{"formula": "Pt5Pd2Zn", "sg": "C2/m", "case": "neutral Pt vacancy (next to 4 Pd, 6 Pt and 2 Zn), 32-atom cell", "xc": "AM05", "electronic density of states near the Fermi level (within about 0.4 eV) [states/eV per atom]": 1.047}
{"formula": "orthorhombic CoFe3Mn", "sg": "Imm2, no. 44", "case": "(110) face, 6.0 Å film", "xc": "PET-OMat-S (machine-learned potential)", "surface energy σ [J m-2]": 2.33}
{"formula": "monoclinic Pb5STe4", "sg": "C2/m, no. 12", "xc": "HSE06", "calculated largest energy gap near the Fermi level [eV]": 1.076, "calculated HOMO-LUMO gap [eV]": 1.076}
{"formula": "orthorhombic AuCsTe", "sg": "Pmma, no. 51", "case": "neutral Au-on-Cs antisite (Au(Cs)), 24-atom cell", "xc": "evGW0@PBEsol", "calculated largest energy gap near the Fermi level [eV]": 2.381, "calculated HOMO-LUMO gap [eV]": 2.381}
{"formula": "tetragonal Zn2WTi5", "sg": "I4/mmm, no. 139", "xc": "BEEF-vdW", "electronic density of states near the Fermi level (within about 0.2 eV) [states/eV per atom]": 1.393}
{"formula": "tetragonal MnFr2Cl4", "sg": "I4/mmm, no. 139", "xc": "r²SCAN", "maximum spin magnetic moment on a single atom [μB]": 4.536}
{"formula": "TaVW4Mo2", "sg": "P-4m2", "case": "Nb substituting for Ta, 1 in 4", "xc": "LDA", "electronic density of states near the Fermi level (within about 0.4 eV) [states/eV per atom]": 0.470}
{"formula": "CaFAt", "sg": "P4/nmm", "xc": "r2SCAN+D3(BJ)", "direction-averaged hole mass m_h (harmonic mean) [mₑ]": 0.666}